Calculated properties

Formula	Space group	System	Functional	Result
FeCo4	P-6m2	-	PBEsol	DOS near EF (about ±0.4 eV) 1.332 states/eV per atom; spin polarization near EF -8.75 %; largest atomic spin magnetic moment 1.617 Bohr magnetons
Al5BN3As3	P3m1	-	vdW-DF3-opt1	DOS near EF (about ±0.4 eV) 0.106 states/eV per atom
La7Bi2SbN2	I4/mmm	Si substituting for Bi, 1 in 4	PBEsol	DOS near EF (about ±0.4 eV) 0.739 states/eV per atom
Ba2Au	I4/mcm	neutral Au vacancy defect (Vac_Au), simulation box of 24 atoms	r2SCAN	DOS near EF (about ±0.4 eV) 0.977 states/eV per atom
AuInSb	F-43m	-	optB88-vdW	DOS near EF (about ±0.4 eV) 0.538 states/eV per atom
ZrCuIn	F-43m	-	PBEsol	DOS near EF (about ±0.4 eV) 0.296 states/eV per atom
Ti6PtNiSi8	Pm	neutral Ti vacancy defect (Vac_Ti) (site 3 of 6), simulation box of 32 atoms	PBEsol	DOS near EF (about ±0.4 eV) 0.615 states/eV per atom
La4HfAs5	I4	As-site Zn (Zn_As) (next to 2 Hf and 4 La), substituted fraction x = 1/15	HSE06	DOS near EF (about ±0.4 eV) 0.263 states/eV per atom
Sc2Fe3Al	P63/mmc	Sc-site Zr (Zr_Sc), substituted fraction x = 1/12	r2SCAN	DOS near EF (about ±0.4 eV) 0.832 states/eV per atom; spin polarization near EF -36.02 %; total magnetization of the cell 28.57 Bohr magnetons; largest atomic spin magnetic moment 2.379 Bohr magnetons
VWB2	Amm2	-	LDA	DOS near EF (about ±0.4 eV) 0.428 states/eV per atom
PbO2	Pnma	Pb-site Na (Na_Pb), substituted fraction x = 1/8	LDA	DOS near EF (about ±0.4 eV) 0.925 states/eV per atom
Ca6Pd2Ge	P31m	neutral Pd vacancy defect (Vac_Pd), simulation box of 27 atoms	PBEsol	DOS near EF (about ±0.4 eV) 0.639 states/eV per atom